Task: estimate the r2SCAN+D4 result for a (001) slab of SbSe4Te (P2/m).
Answer: specific surface energy 0.15 J/m^2

Task: estimate the r2SCAN result for a (102) slab of B2Co5Si (I4/mcm).
Answer: work function φ 4.86 eV

Task: estimate the r2SCAN result for Heusler Pd2ScSn (Fm-3m).
Answer: surface energy weighted by Wulff facet area fractions 1.25 J/m^2, degree of flatness of the equilibrium particle shape 1, elongation of the equilibrium crystal habit 1, Wulff shape sphericity Ψ 0.94 and formation energy of a 5 nm nanoparticle -0.713 eV/atom

Q: What does HSE06, as a correction to r2SCAN+rVV10 give for a (11-20) slab of CaF6Sn (P-31c) (against: CdTe) (remark: about 0.8 eV more on a face of like energy)?
A: The ionization energy I from DFT-HSE06 is 11.80 eV and the E_vac − EC (HSE06) is 4.00 eV.

Task: estimate the r2SCAN result for the (102) surface of HfZrO4 (P21).
Answer: specific surface energy 1.53 J/m^2

Q: What does HSE06 give for MoO3 (Cc)?
A: The computed electronic band gap is 3.86 eV.
Experiment gives MoO3 (Pnma) a band gap of 2.9 eV (direct).

Q: What does r2SCAN give for BiPd2 (I4/mmm)?
A: The calculated density is 12.56 g cm⁻³, the decomposition energy (negative if stable) is 31 meV/atom, the cohesive energy per atom is 3.73 eV/atom and the total DOS at the Fermi energy is 0.39 per eV per atom.

Q: What does r2SCAN give for a (100) slab of CuGaSr (P213)?
A: The work function φ is 3.01 eV.